Calculated properties

compound	symmetry	method	remark	average DOS within approximately ±0.2 eV of the Fermi level [states/eV per atom]	spin polarization around the Fermi energy [%]
monoclinic VPt2S4Te2	C2/m, no. 12	rVV10	doubtful	0.441	76.01